Simulation summary

Compound	Space group	Method	Result
SnSSe	I212121	M06-2X	calculated minimum direct band gap 4.944 eV
ordered HgS0.5Se0.25Te0.25	Amm2	Stillinger-Weber (force field)	isotropic shear modulus μ (Hill approximation) 18.96 GPa; Young's modulus (Voigt–Reuss–Hill average) 51.07 GPa; Poisson's ratio (Voigt–Reuss–Hill average) 0.347; longitudinal acoustic velocity (polycrystalline average) 3.177 km/s; transverse wave speed c_T in a polycrystalline solid 1.538 km/s; Debye characteristic temperature from elastic data 169.9 K